Calculated properties

compound & symmetry & case & functional & remark & highest Γ-point phonon frequency [cm⁻¹] \\
\hline
CrNiSe2 & P-31m & - & PBEsol & not the ground state; without LO-TO splitting & 234 \\
KYS2 & R-3m & +2% biaxial strain in the (11-20) plane & PET-OMAD-S (machine-learned potential) & without LO-TO splitting & 260 \\
IrOI2 & Immm & - & HSE06+D3(BJ) & without LO-TO splitting & 799 \\
Sc5Co4Ni & P4/mmm & - & HSE06 & without LO-TO splitting & 278 \\
GaCl2I & C2/m & - & PET-OMat-S+D3(BJ) (machine-learned potential) & without LO-TO splitting & 396 \\
NaRhF6 & R-3 & (0001) biaxial strain, ε = -1.6% & SevenNet-0 (machine-learned potential) & doubtful: it relaxed to a cell whose proportions differ from the given one's by over 8%; without LO-TO splitting & 601 \\
TaPtGe & P21/m & on the lattice of VPtGe & PET-OMat-S (machine-learned potential) & without LO-TO splitting & 271 \\
CoIr3Sb4Te4 & R3 & (0001) biaxial strain, ε = -2.4% & PET-OMat-S (machine-learned potential) & without LO-TO splitting & 236 \\